Simulation summary

According to rev-vdW-DF2, the reaction chd* → cyclo[CH2CHCHCHCHCH]* + H* on Rh(111) precovered with 1.9 acac per nm² (1.57 nm² cell, acac: acetylacetonate, chd: 1,3-cyclohexadiene) (remark: this method missed its lab check on clean surfaces' barriers; any barrier to entering the layer is left out) has an energy of the transition state relative to the gas-phase reactant of -1.89 eV.

At the r2SCAN+rVV10//rev-vdW-DF2 level, the elementary step HCOOH* ⟶ HCOO* + H* on an Ir(211) surface precovered with hexafluoroacetylacetonate at 1.6 nm⁻² (1.82 nm² cell, hfac: hexafluoroacetylacetonate) (remark: the same calculation in rev-vdW-DF2 missed its lab check on clean surfaces' barriers; any barrier to entering the layer is left out) shows an energy of the transition state relative to the gas-phase reactant of -1.28 eV.

At the r2SCAN+rVV10//rev-vdW-DF2 level, the reaction Ru(EtCp)2* → Ru(EtCp)* + (EtCp)* on Ru(0001) precovered with 7.5 CO per nm² (1.59 nm² cell) (remark: the same calculation in rev-vdW-DF2 missed its lab check on clean surfaces' barriers; any barrier to entering the layer is left out; DFT didn't follow the whole path) shows an energy of the transition state relative to the gas-phase reactant of -0.96 eV.

At the r2SCAN+rVV10//rev-vdW-DF2 level, the elementary step MoO2I2* → MoO2I* + I* on Si-covered Mo(321) with 5.4 preadsorbed Si atoms per nm² (1.11 nm² cell) (remark: the same calculation in rev-vdW-DF2 missed its lab check on clean surfaces' barriers) shows an energy of the transition state relative to the gas-phase reactant of -4.66 eV and an energy of the transition state less that on the clean surface, both relative to the gas of 2.98 eV.